Simulation summary

## In2Zn2O5 in P-3m1
rev-vdW-DF2 results
computed minimum direct band gap: 1.105 eV

## orthorhombic Rh2Co3 in Fmmm, at 2.5 GPa
GGA-PBEsol results
computed electronic band gap: 0.00 eV

## tetragonal Ni2CrS4 in I-42m
DFT-LDA results
DOS within ~0.2 eV of EF: 0.843 states/eV per atom

## orthorhombic CuNbMo14 in Cmmm, at 8 GPa
r²SCAN results
computed electronic band gap: 0.00 eV

## monoclinic PdNi7Si8 in Cm, +2% biaxial strain in the (010) plane
GGA-PBEsol results
DOS within ~0.4 eV of EF: 0.304 states/eV per atom
strain energy: 3.435 meV atom⁻¹
half-trace of the in-plane stress tensor (compression negative): 1.593 GPa

## YZn2Al in Cmcm
DFT-LDA results
computed electronic band gap: 0.00 eV

## tetragonal Mg2LiAlSe4 in I-42m
HSE results
computed minimum direct band gap: 3.865 eV
hole conductivity effective mass (directional harmonic mean): 0.671 m_e

## hexagonal aluminium diboride in P6/mmm, +2% uniaxial strain along [1-100]
MS1 results
DOS within ~0.2 eV of EF: 0.128 states/eV per atom
strain energy: 5.399 meV atom⁻¹
σ_uniaxial (tensile > 0): 10.13 GPa

## triclinic Nb4Ru4CN3 in P-1
r²SCAN results
mean atomic volume: 12.0 Å3/atom

## monoclinic Ge6Se5Te in C2/m
GGA-PBEsol results
mean atomic volume: 22.1 Å3/atom

## Zr3Pd2NiAl3 in P-62m
r²SCAN results
DOS within ~0.2 eV of EF: 0.397 states/eV per atom

## K2BiRuO6 in Fm-3m
MACE-MPA-0 (machine-learned potential) results
longitudinal sound speed in the polycrystalline material: 5.040 km s⁻¹
transverse sound velocity vt of the polycrystalline aggregate: 2.759 km s⁻¹
Debye temperature ΘD from the average sound velocity: 370.5 K